Simulation summary

| crystal | case | functional | remark | diffusion barrier for 10 Å of travel starting at the global-minimum site [eV] |
|---|---|---|---|---|
| interstitial Ni atom in amorphous hydrogenated silicon nitride, a-SiN:H, containing 20 at.% H | total charge 0, sample mean over the set of cells | r2SCAN+rVV10 on r2SCAN geometries | not checked against measurements; the glass is a bond-switching model | 2.17 |
| lithium interstitial in amorphous ZrSiO₄ | total charge +1, sample mean over the set of cells | DD-PBE0 on r2SCAN geometries | not checked against measurements; a learned potential made the glass | 1.03 |
| one Mo atom inserted into a silicon-rich a-SiN:H network containing 13% hydrogen | total charge 0, sample mean over the set of cells | DD-PBE0 on r2SCAN geometries | not checked against measurements; the glass is a bond-switching model; a lower path may be missing | 4.14 |
| sodium interstitial in amorphous TiSi₂O₆ | total charge +1, sample mean over the set of cells | PBEsol on r2SCAN geometries | not checked against measurements; a learned potential made the glass | 0.56 |
| interstitial K atom in hydrogenated amorphous silicon containing 10 at.% hydrogen | total charge +1, sample mean over the set of cells | PBEsol on r2SCAN geometries | not checked against measurements; a learned potential made the glass; charge or spin leaves the guest in some cells; a saddle is unconfirmed; a lower path may be missing | 2.89 |
| K interstitial in hydrogenated amorphous silicon carbonitride (a-SiCN:H, 21 at.% H) | total charge 0, sample mean over the set of cells | PBEsol on r2SCAN geometries | not checked against measurements; the glass is a bond-switching model; charge or spin leaves the guest in some cells; the guest binds to a flaw of the glass in some cells; a lower path may be missing | 2.53 |
| extra Na atom in organosilicate glass (SiCOH) with one methyl group to each Si | total charge 0, sample mean over the set of cells | DFT (r2SCAN) | not checked against measurements; the glass is a bond-switching model; charge or spin leaves the guest in some cells | 0.57 |
| H-free amorphous silicon oxycarbide (9% C) with one extra Li atom | total charge +1, sample mean over the set of cells | DD-PBE0 on r2SCAN geometries | not checked against measurements; the glass is a bond-switching model | 0.84 |
| an extra Cs atom in organosilicate glass (SiCOH) with CH2 as a quarter of its bridges | charge +1, mean over cells | DD-PBE0 on r2SCAN geometries | not checked against measurements; the glass is a bond-switching model; a lower path may be missing | 1.49 |
| isolated La atom dissolved in sp²-bonded a-BN | total charge +1, sample mean over the set of cells | DD-PBE0 on r2SCAN geometries | not checked against measurements; the glass is a bond-switching model; charge or spin leaves the guest in some cells; an electronic state is unsure; a lower path may be missing | 4.13 |
| copper interstitial in amorphous SiO₂ | total charge 0, sample mean over the set of cells | r2SCAN+rVV10 on r2SCAN geometries | not checked against measurements; a learned potential made the glass | 0.58 |
| copper interstitial in amorphous MgSiO₃ | total charge +1, sample mean over the set of cells | HSE06 on r2SCAN geometries | not checked against measurements; a learned potential made the glass | 1.84 |
| sodium interstitial in amorphous ZnSnO₃ | total charge +1, sample mean over the set of cells | DD-PBE0 on r2SCAN geometries | not checked against measurements; a learned potential made the glass | 1.95 |
| interstitial Mo in amorphous SiBCN containing 8% H | total charge 0, sample mean over the set of cells | DD-PBE0 on r2SCAN geometries | not checked against measurements; the glass is a bond-switching model; an electronic state is unsure; the guest binds to a flaw of the glass in some cells; a lower path may be missing | 4.88 |
| an extra Y atom in amorphous Al2O3 | charge +3, mean over cells | DFT (r2SCAN) | not checked against measurements; a learned potential made the glass; a lower path may be missing | 4.97 |
| rhodium interstitial in amorphous HfO₂ | total charge 0, sample mean over the set of cells | PBEsol on r2SCAN geometries | not checked against measurements; a learned potential made the glass | 2.20 |